Simulation summary

In3AgLa2 (P3m1), under 3 GPa pressure
functional: hybrid DFT (HSE06)
computed band gap: 0.00 eV

Ba2Zn2SiPb (P-6m2)
functional: hybrid DFT (HSE06)
computed band gap: 0.00 eV

B3AlN4 (Cm)
functional: SCAN0
computed band gap: 3.88 eV

Ga4In2P3Sb3 (P3m1)
functional: DFT-PBEsol
computed band gap: 0.00 eV

TiZr3O8 (P-43m)
functional: DFT (r2SCAN)
computed band gap: 3.92 eV

CdSrO2 (R-3m)
functional: hybrid DFT (HSE06)
computed band gap: 3.12 eV

Ba2LaNbO6 (C2/m)
functional: LC-ωPBE
computed band gap: 10.09 eV

Ta8AlGaGe2 (P422), -2.4% biaxial strain in the (001) plane
functional: r2SCAN+SOC
computed band gap: 0.00 eV